DFT results

Task: estimate the vdW-DF-cx result for a neutral Mo vacancy in HfZrMoN3 (P-6m2) (48-atom cell).
Answer: N(E) within ~0.4 eV of EF 0.494 states/eV per atom

Q: What does vdW-DF3-opt1 give for monoclinic tin germanide SnGe₇ (C2/m)?
A: The N(E) within ~0.4 eV of EF is 0.058 states/eV per atom.

Task: estimate the PET-OMAD-S (machine-learned potential) result for monoclinic Ag₂SSc₂Se₇Ti₂ (Cm).
Answer: volume 22.5 Å^3/atom

Task: estimate the N12 result for K2AuSb (Cmcm).
Answer: theoretical widest band gap in the vicinity of the Fermi level 0.994 eV and theoretical energy gap between occupied and unoccupied states 0.994 eV

Task: estimate the r2SCAN meta-GGA result for Cd substituting for Ga in La3Ni4Ga2 (C2/m) (1 in 6).
Answer: N(E) within ~0.4 eV of EF 0.745 states/eV per atom

Task: estimate the optB88-vdW result for the neutral point defect V_Zr (site 1 of 3) in monoclinic zirconium sulfide Zr₂S₃ (C2/m) (30-atom cell, S-rich) (remark: doubtful: it includes the strain energy of another functional's geometry).
Answer: defect formation energy -1.65 eV

Task: estimate the CAM-B3LYP result for the point defect Sb_S (next to 2 Ac, 1 La and 3 Rb) in monoclinic rubidium actinium lanthanum sulfide Rb₂AcLaS₄ (P2/m) (1 in 16).
Answer: theoretical energy gap between occupied and unoccupied states 3.808 eV, net spin magnetization integrated over the cell 1 μ_B and largest local magnetic moment (spin contribution) 0.490 μ_B

Task: estimate the DFT (PBEsol) result for the point defect Zr_W in hexagonal CW (P-6m2) (1 in 18).
Answer: substitution energy E_sub 1.11 eV

Q: What does DFT (PBEsol) give for kyanite (Al₂O₅Si) (P-1)?
A: The E_f is -3.01 eV atom⁻¹.
When it is measured, the formation enthalpy is -2594.2 kJ/mol, or -3.3609 eV/atom (kyanite, 298 K, assessed for consistency with phase equilibria).

Task: estimate the r2SCAN meta-GGA result for orthorhombic Ti-Nb-Co compound TiNb₅Co₆ (Immm).
Answer: N(E) within ~0.4 eV of EF 0.885 states/eV per atom

Q: What does WC give for Ru2RhAl3 (P-3m1)?
A: The N(E) within ~0.2 eV of EF is 0.541 states/eV per atom.

Task: estimate the rMS-RPBEl result for TaS2 (R-3m).
Answer: N(E) within ~0.4 eV of EF 0.456 states/eV per atom